First-principles data

free-standing (001) slab of polar orthorhombic (Pca21) HfO<sub>2</sub> with 2 cation layers, polar axis c, with 1 × (OH⁻ added on the positive face and H⁺ added on the negative face) per 26 Å² cell / r²SCAN+rVV10 (remark: not checked against measurements) / average M–(μ_2-OH) bond length at the P− surface: 2.18 angstrom / average net Bader charge of 2-fold cation-coordinated OH at the negative polar surface: -0.67 e
freestanding (101)-oriented tetragonal Hf<sub>0.5</sub>Zr<sub>0.5</sub>O<sub>2</sub> (P42/nmc) thin film with a thickness of 5 cation layers, indexed on a 3.6 × 3.6 × 5.2 Å cell, Hf and Zr in alternate planes, with 5 H2O taken up on each face per 45 Å² cell / r²SCAN+rVV10 (remark: not checked against measurements; some molecules are loosely bound and turn easily; sensitive to the arrangement of H) / mean length of the bonds from μ_2-OH to cations on the higher-vacuum-level face: 2.19 angstrom / average net Bader charge of OH with 2 cation neighbors at the higher-vacuum-level surface: -0.71 e / mean length of the bonds from μ_3-OH to cations on the higher-vacuum-level face: 2.32 angstrom / average net Bader charge of OH with 3 cation neighbors at the higher-vacuum-level surface: -0.71 e / mean Bader charge of H2O bound to no cations (at the face with the higher vacuum level): 0.00 e / mean d(cation–H<sub>2</sub>O) for H<sub>2</sub>O bonded to 1 cation on the face with higher E<sub>vac</sub>: 2.49 angstrom
a free-standing (-111) film of 3 cation layers cut from monoclinic (P21/c) ZrO2, with 4 H2O taken up on each face per 44 Å² cell / r²SCAN+rVV10 (remark: not checked against measurements; some molecules are loosely bound and turn easily; sensitive to the arrangement of H) / mean length of the bonds from μ_2-OH to cations on the higher-vacuum-level face: 2.24 angstrom / average net Bader charge of OH with 2 cation neighbors at the higher-vacuum-level surface: -0.71 e / mean Bader charge of H2O bound to no cations (at the face with the higher vacuum level): -0.01 e / mean d(cation–H<sub>2</sub>O) for H<sub>2</sub>O bonded to 1 cation on the face with higher E<sub>vac</sub>: 2.34 angstrom / average H<sub>2</sub>O Bader charge on the termination with the higher vacuum level (species bound to 1 cation): 0.00 e
free-standing (001)-cut slab of Pbca TiO<sub>2</sub> (brookite) containing 6 layers of metal atoms, indexed on a 9.2 × 5.4 × 5.1 Å cell, with 7 H2O taken up on each face per 50 Å² cell / r²SCAN+rVV10 (remark: not checked against measurements) / average M–OH bond length for surface OH coordinated to 2 cations: 2.07 angstrom / mean net Bader charge of OH bridging 2 cations at the surface: -0.63 e / mean net charge (Bader) on surface H<sub>2</sub>O with no bonded cation neighbours: 0.01 e / mean metal–ligand bond length of surface H<sub>2</sub>O species attached to 1 metal centre: 2.12 angstrom / average Bader charge on surface H<sub>2</sub>O species coordinated to 1 metal atom: 0.02 e